Calculated properties

Compound & Space group & Theory & Energy above the convex hull [meV/atom] & Cohesion energy [eV per atom] & Density [g cm⁻³] \\
\hline
C20H12MnN2O4 & C2/c & r2SCAN+rVV10 & 189 & 5.54 & 1.66 \\
RbAsBr4 & Cmcm & r2SCAN+rVV10 & 54 & 2.61 & 3.94 \\